DFT results

Compound & Case & Functional & Remark & (0/−) level's depth below the conduction band minimum [eV] & (−/2−) level's depth below the conduction band minimum [eV] & (0/−) level relative to the valence band maximum [eV] & (−/2−) level relative to the valence band maximum [eV] \\
\hline
interstitial oxygen in low-density amorphous InGaZnO4 (4.75 g/cm³) & peroxo site, q = 0 geometry: d(O–Ga) = 1.90 and 1.95 Å, d(O′–Zn) = 2.07 Å, d(O′–In) = 2.33 Å & DFT (r2SCAN) & a learned potential made the glass; not checked against measurements, and a related check on crystals missed; a single hole may be bound too weakly; one site in one model & 0.82 & 0.92 & 0.78 & 0.68 \\